Task: estimate the r2SCAN result for orthorhombic Dy1 Ge1 Ni1 (space group Pnma).
Answer: modulus of rigidity 63.6 GPa, E-modulus 161 GPa, Poisson's ratio ν 0.27, density ρ 9.31 g/cm^3, bulk modulus (K) 113 GPa and A^U 0.22

Q: What does r2SCAN give for post-perovskite CaRhO$_3$?
A: The modulus of rigidity is 84.5 GPa, the E-modulus is 218 GPa, the Poisson's ratio ν is 0.29, the density ρ is 5.72 g/cm^3, the bulk modulus (K) is 172 GPa and the A^U is 0.50.